| Formula | Symmetry | Case | Method | Remark | Result |
|---|---|---|---|---|---|
| RbCaVCl6 | P312 | - | AM05 | - | largest spin moment on one atom 1.891 μB |
| BSe | - | gallium replacing boron in a sheet, 1-in-32 replacement | PBEsol+D3 | doubtful: it includes the strain energy of another functional's geometry | substitution energy 0.38 eV |
| Cs2RbAsF6 | Fm-3m | lead replacing arsenic, 1-in-4 replacement | PBEsol | doubtful: the moment doesn't fit the electron count, so bands are partly filled on this k-mesh | net spin moment of the cell 0.750 μB; largest spin moment on one atom 0.162 μB |
| Hf3ZrNb2N6 | P-6m2 | neutral nitrogen vacancy (next to 3 Hf and 3 Nb), supercell of 48 atoms | PBEsol | - | density of states within about 0.4 eV of the Fermi level 0.348 states/eV per atom |
| (100) Tc2P3 surface | C2/m | 15.3 Å thin film | HSE06 | - | work function 5.25 eV |
| KCl3 | P-1 | iodine replacing chlorine (4-fold site), 1-in-24 replacement | r²SCAN | - | lattice constant a 5.479 Å; lattice constant b 6.158 Å; lattice constant c 7.933 Å; mean distance from the doped site to its 2 nearest neighbours 2.566 Å; change in volume per atom 0.942 % |
| Co2RhNiAgAl5 | Amm2 | - | PBEsol | doubtful: the cell and its end members may not have kept one structure | energy of mixing from Co2RhNi2Al5 and Co2RhAg2Al5 in the Amm2 structure 7.923 meV/atom |
| RhAg3Zn4 | P4/mmm | - | HSE06 | - | calculated band gap 0.00 eV |
| (11-20) MgCo4Ga3 surface | R-3m | 10.1 Å thin film | LDA | doubtful: it includes the strain energy of another functional's geometry | surface energy 2.03 J/m² |
| (010) PbClBr surface | Pnma | 9.1 Å thin film | r²SCAN+SOC | doubtful: it includes the strain energy of another functional's geometry | surface energy 0.12 J/m² |
| NbW7 | R-3m | neutral tungsten on the niobium site, Nb-rich environment, 32 atoms per supercell | r²SCAN | - | formation energy 0.29 eV |
| Ru4Ir4Co | I4/mmm | (100) surface, 8.0 Å film | vdW-DF-cx | - | density of states within about 0.2 eV of the Fermi level 1.384 states/eV per atom; spin polarisation near the Fermi level -7.08 %; largest spin moment on one atom 0.825 μB |